Simulation summary

CuTiTe2 (No. 11)
functional: DFT-r2SCAN
mean Bader charge (Cu): 0.15 e
mean Bader charge (Ti): 1.40 e
mean Bader charge (Te): -0.77 e

Eu5Cd2Sb5F (No. 63)
functional: r2SCAN+rVV10
mean Bader charge (Eu): 1.37 e
mean Bader charge (Cd): 0.11 e
mean Bader charge (Sb): -1.23 e
mean Bader charge (F): -0.87 e

SrNiPt2Ga4 (No. 166)
functional: DFT-r2SCAN
mean Bader charge (Sr): 1.38 e
mean Bader charge (Ni): -0.12 e
mean Bader charge (Pt): -1.32 e
mean Bader charge (Ga): 0.34 e

Na3ZrF7 (Cm)
functional: DFT-r2SCAN
mean Bader charge (Na): 0.91 e
mean Bader charge (Zr): 2.87 e
mean Bader charge (F): -0.80 e

GaSiTe3 (No. 12)
functional: r2SCAN+rVV10
mean Bader charge (Ga): 0.54 e
mean Bader charge (Si): 0.84 e
mean Bader charge (Te): -0.46 e

Mg2Pt3CuSi4 (P-4m2)
functional: DFT-r2SCAN
mean Bader charge (Mg): 1.66 e
mean Bader charge (Pt): -2.17 e
mean Bader charge (Cu): -0.06 e
mean Bader charge (Si): 0.81 e

NaNd(SO4)2 (No. 2)
functional: DFT-r2SCAN
mean Bader charge (Na): 0.92 e
mean Bader charge (Nd): 2.38 e
mean Bader charge (S): 4.09 e
mean Bader charge (O): -1.44 e

Zr2Co (No. 62)
functional: DFT-r2SCAN
mean Bader charge (Zr): 1.11 e
mean Bader charge (Co): -2.22 e